With BLYP+D3(BJ), we obtain for the (010) face of Ga3As2Sb [#44] (12.3 Å film) an E_vac − E_CBM of 3.53 eV.
Calculations on the (010) face of TiTaNbMo3 [#35] (9.1 Å film) with DFT (PBE) yield a DOS near EF (about ±0.2 eV) of 1.006 states/eV per atom.
Calculations on an ultrathin sheet of ordered BiSbSe0.5Te2.5 [#12] (2 layers) with HSE06@PBE yield a calculated Eg of 0.59 eV.
Calculations on a neutral Li-on-Zn antisite in Li4Zn4As3P [P-43m] (24-atom cell) with DFT (PBE) (remark: doubtful) yield a net magnetic moment of the simulation cell (spin only) of 0.374 Bohr magnetons and a maximum site-projected spin moment of 0.063 Bohr magnetons.
Calculations on the As_S defect (next to 3 Ta) in TaMoS4 [#187] (under -1.2% of biaxial strain in the (0001) plane, 25% As) with r2SCAN meta-GGA (remark: doubtful) yield a DOS near EF (about ±0.4 eV) of 0.303 states/eV per atom.
With PBE+D3(BJ), we obtain for an ultrathin sheet of PdNb2S6 [#12] (1 layer) a work function of 5.63 eV.
With DFT (PBEsol), we obtain for the Si_As^{0} defect in chalcopyrite MgSiAs2 (32-atom cell, from the pure elements) an E_form of 1.73 eV.
Calculations on the (11-20) face of InGaAlP3 [#156] (4.0 Å film) with DFT (PBE) (remark: doubtful: it includes the strain energy of another functional's geometry) yield a specific surface energy of 0.59 J/m2.
Calculations on the (100) face of MnP-type PdSi (11.1 Å film) with rev-vdW-DF2 yield a work function of 5.06 eV.
With DFT (PBEsol), we obtain for an ultrathin sheet of ordered InTe0.25Se0.5S0.25 (remark: doubtful: it includes the strain energy of another functional's geometry) a ΔE_mix vs. isostructural 2D In4Se3S and 2D In4Te3S of 1.300 meV atom⁻¹.
With r2SCAN meta-GGA, we obtain for the V_C^{0} defect (site 7 of 8) in HfSi7C8 [#6] (32-atom cell, from the pure elements) an E_form of 2.22 eV.
With DFT (PBEsol), we obtain for the V_O^{0} defect (site 2 of 8) in ordered Sn0.125Ge0.125Si0.75O2 [#5] (24-atom cell, from the pure elements) an E_form of 5.01 eV.
With DFT (PBEsol), we obtain for the Mg_Sb defect in a sheet of GeBiSbSe4 (1 in 4) a calculated largest energy gap near the Fermi level of 0.395 eV and a calculated highest occupied to lowest unoccupied eigenvalue gap of 0.000 eV.
Calculations on the Ta_Cr defect in Rb3Cr2Cl9 [#194] (1 in 4) with DFT (PBEsol) (remark: doubtful: the moment doesn't fit the electron count, so bands are partly filled on this k-mesh) yield a net magnetic moment of the simulation cell (spin only) of 7.184 Bohr magnetons and a maximum site-projected spin moment of 2.591 Bohr magnetons.
Calculations on ordered PtPdGe0.5Si1.5 [#6] with DFT (PBEsol) yield a ΔHf of -0.64 eV/atom.
Calculations on the (001) face of B20 MnSi [#198] (6.8 Å film) with MACE-MPA-0 (machine-learned potential) yield a specific surface energy of 1.97 J/m2.